DFT results

Within MACE-MPA-0 (machine-learned potential), Cd4SeS3 (Amm2) is found to have an energy of mixing ΔE_mix (reference states: CdS and CdSe, both in space group P42/mnm) of 5.467 meV per atom.